NiCr2O4 (R-3m)
functional: r2SCAN+U
theoretical density: 5.21 g/cc
energy above the convex hull of competing phases: 22 meV atom⁻¹
experiment: NiCr2O4 (spinel, Fd-3m): density = 5.27 g/cm³

intermetallic Zr3Rh2In2 (I4/mmm)
functional: DFT-PBEsol
theoretical density: 8.66 g/cc
energy above the convex hull of competing phases: 159 meV atom⁻¹
DOS at EF: 0.92 per eV per atom

hafnium gallium boride Hf5Ga2B8 (P-6m2)
functional: DFT-r2SCAN
theoretical density: 10.45 g/cc
energy above the convex hull of competing phases: 61 meV atom⁻¹
cohesive energy (E_coh): 6.70 eV per atom
DOS at EF: 0.24 per eV per atom

lutetium aluminum sulfide Lu3AlS6 (Ia-3)
functional: DFT-r2SCAN
theoretical density: 5.54 g/cc
cohesive energy (E_coh): 5.41 eV per atom

intermetallic Rh5CuZnIn5 (Pmn2_1), NSP calculation
functional: r2SCAN+rVV10
theoretical density: 10.66 g/cc
cohesive energy (E_coh): 4.41 eV per atom
DOS at EF: 0.386 per eV per atom

Pr7Hf3H3Se15 (P6_3/m)
functional: DFT-r2SCAN
theoretical density: 7.05 g/cc
energy above the convex hull of competing phases: 114 meV atom⁻¹

NiRe2O8 (nickel perrhenate) (P-3m1)
functional: r2SCAN+U
theoretical density: 5.29 g/cc
energy above the convex hull of competing phases: -117 meV atom⁻¹

Na5WSbSe8 (C2)
functional: DFT-r2SCAN
theoretical density: 4.06 g/cc
energy above the convex hull of competing phases: 16 meV atom⁻¹
cohesive energy (E_coh): 3.25 eV per atom

Ca2AlSbO6 (P21/c)
functional: DFT-r2SCAN
theoretical density: 4.90 g/cc
energy above the convex hull of competing phases: -12 meV atom⁻¹
cohesive energy (E_coh): 5.53 eV per atom

Al8CO4N4 (P1)
functional: DFT-r2SCAN
theoretical density: 3.06 g/cc
energy above the convex hull of competing phases: 29 meV atom⁻¹
cohesive energy (E_coh): 6.01 eV per atom

AgBiS2 (Fd-3m)
functional: r2SCAN+rVV10
theoretical density: 7.20 g/cc
energy above the convex hull of competing phases: 5 meV atom⁻¹
cohesive energy (E_coh): 3.28 eV per atom
experiment: AgBiS2 (matildite, P-3m1): density = 6.99 g/cm³ (calculated from cell, X-ray)

mercury platinum sulfide HgPtS2 (P2_1/c)
functional: r2SCAN+rVV10
theoretical density: 9.28 g/cc
energy above the convex hull of competing phases: 24 meV atom⁻¹
cohesive energy (E_coh): 3.62 eV per atom

CaHf2SnS6 (Pmc21)
functional: r2SCAN+rVV10
theoretical density: 5.09 g/cc
energy above the convex hull of competing phases: 40 meV atom⁻¹
cohesive energy (E_coh): 5.40 eV per atom

spinel cadmium indium sulfide
functional: DFT-r2SCAN
theoretical density: 4.80 g/cc
energy above the convex hull of competing phases: -35 meV atom⁻¹
cohesive energy (E_coh): 3.34 eV per atom
experiment: density = 4.85 g/cm³ (cadmoindite, given as specific gravity)

Cu6Sn2SiS9 (C2)
functional: r2SCAN+rVV10
theoretical density: 4.58 g/cc
energy above the convex hull of competing phases: 30 meV atom⁻¹
cohesive energy (E_coh): 4.02 eV per atom

LiCu4Cd6Ga5S16 (P2)
functional: DFT-r2SCAN
theoretical density: 4.39 g/cc
energy above the convex hull of competing phases: 59 meV atom⁻¹
cohesive energy (E_coh): 3.40 eV per atom

BiSnNb2S4 (P-3m1), no spin
functional: r2SCAN+rVV10
theoretical density: 6.34 g/cc
cohesive energy (E_coh): 4.93 eV per atom
DOS at EF: 0.371 per eV per atom

CaAl2O4 (monocalcium aluminate) (Fd-3m)
functional: DFT-r2SCAN
theoretical density: 3.49 g/cc
energy above the convex hull of competing phases: 148 meV atom⁻¹
cohesive energy (E_coh): 6.13 eV per atom
experiment: CaAl2O4 (P21/c): density = 2.98 g/cm³

rubidium beryllium phosphide RbBeP (P4/nmm)
functional: r2SCAN+rVV10
theoretical density: 3.30 g/cc
energy above the convex hull of competing phases: 135 meV atom⁻¹
cohesive energy (E_coh): 3.21 eV per atom

CaAg8Cd2MnGe4Te8Se8 (C2)
functional: r2SCAN+rVV10
theoretical density: 5.65 g/cc
energy above the convex hull of competing phases: 73 meV atom⁻¹
cohesive energy (E_coh): 3.17 eV per atom

lutetium protactinium oxide LuPaO4 (I4_1/amd)
functional: DFT-r2SCAN
theoretical density: 10.37 g/cc
energy above the convex hull of competing phases: -126 meV atom⁻¹
cohesive energy (E_coh): 7.66 eV per atom

CaSmAlTiO6 (Pc)
functional: DFT-r2SCAN
theoretical density: 5.55 g/cc
energy above the convex hull of competing phases: 6 meV atom⁻¹

LiBaMg3Te4I (P2_13)
functional: r2SCAN+rVV10
theoretical density: 4.11 g/cc
cohesive energy (E_coh): 3.33 eV per atom

Ca3YO3N (I-42m)
functional: DFT-r2SCAN
theoretical density: 3.96 g/cc
energy above the convex hull of competing phases: 79 meV atom⁻¹
cohesive energy (E_coh): 5.79 eV per atom

Hg3Se2S (Cc)
functional: r2SCAN+rVV10
theoretical density: 7.88 g/cc
energy above the convex hull of competing phases: 32 meV atom⁻¹
cohesive energy (E_coh): 2.00 eV per atom
DOS at EF: 0.01 per eV per atom

radium cerium osmium oxide Ra2CeOsO6 (P6_3/mmc)
functional: DFT-r2SCAN
theoretical density: 9.09 g/cc
energy above the convex hull of competing phases: 16 meV atom⁻¹
cohesive energy (E_coh): 5.86 eV per atom

AgGa2O3(OH) (Pmn2_1)
functional: DFT-r2SCAN
theoretical density: 6.27 g/cc
energy above the convex hull of competing phases: 15 meV atom⁻¹
cohesive energy (E_coh): 4.34 eV per atom

NaMg15Hf15CrB64 (P6/mmm)
functional: DFT-r2SCAN
theoretical density: 6.72 g/cc
energy above the convex hull of competing phases: 44 meV atom⁻¹
cohesive energy (E_coh): 5.99 eV per atom
DOS at EF: 0.12 per eV per atom

platinum copper boride Pt2CuB (Immm)
functional: DFT-r2SCAN
theoretical density: 15.52 g/cc
energy above the convex hull of competing phases: 5 meV atom⁻¹
cohesive energy (E_coh): 5.59 eV per atom
DOS at EF: 0.25 per eV per atom

ordered Ga0.25Al0.75Te (P3m1)
functional: r2SCAN+rVV10
theoretical density: 4.43 g/cc
energy above the convex hull of competing phases: 4 meV atom⁻¹
cohesive energy (E_coh): 3.47 eV per atom

Y10HfN12 (I4mm)
functional: DFT-r2SCAN
theoretical density: 6.09 g/cc
energy above the convex hull of competing phases: 48 meV atom⁻¹

Cs3BS3 (P2_1/c)
functional: DFT-r2SCAN
theoretical density: 3.38 g/cc
energy above the convex hull of competing phases: 10 meV atom⁻¹
cohesive energy (E_coh): 3.68 eV per atom